When HfZr₃Mo₂N₆ (P3̄m1, trigonal) (-1% biaxial strain in the (11-20) plane) is calculated with DFT (PBEsol), the volume is 11.1 Å³/atom.
When La₂FeO₄ (Fmmm, orthorhombic) is calculated with MACE-MPA-0 (machine-learned potential) (remark: not the ground state; doubtful), the volume is 14.1 Å³/atom.
When Zn₃InAlO₆ (R3m, rhombohedral) is calculated with DFT (LDA), the volume is 11.2 Å³/atom.
We ran DFT (r2SCAN) on LiCdAuSn (F4̄3m, cubic) (remark: without LO-TO splitting) and found that its highest zone-center phonon is 251 cm-1.
We ran MACE-MPA-0 (machine-learned potential) on Mg₂BiCl (R3m, rhombohedral) and found that its volume is 28.0 Å³/atom.
When Ta₂Br (C2/m, monoclinic) is calculated with r2SCAN+SOC, the density of states within about 0.2 eV of the Fermi level is 0.763 states/eV per atom and the mean Fermi velocity is 3.604 10⁵ m/s.
We ran MACE-MPA-0 (machine-learned potential) on β-silicon nitride (P6₃/m, hexagonal) (+2.4% uniaxial strain along [0001], other dimensions held) and found that its energy relative to the unstrained cell is 9.000 meV/atom and its uniaxial stress, positive in tension is 11.04 GPa.
We ran MACE-MPA-0 (machine-learned potential) on Cd4Mg2S3Se3 (P3m1) and found that its lowest optical phonon at the zone centre (negative if imaginary) is 24.16 cm⁻¹.
When HgCoAlO₄ (Imma, orthorhombic) is calculated with PBE+U, the largest spin moment on one atom is 0.000 μB.
We ran DFT (r2SCAN) on CdMnSe2 (Pm) and found that its mean distance from the Se site to its 4 nearest neighbours is 2.600 Å.
We ran PBE+D3(BJ) on Ga5P2As3 (R3m) (+2.25% uniaxial strain along [11-20], other dimensions held) and found that its electron effective mass is 0.05 m_e.
When Sc₂Sn₂O₇ (Fd3̄m, cubic) (at 6 GPa) is calculated with PET-OMat-S (machine-learned potential), the volume is 11.7 Å³/atom.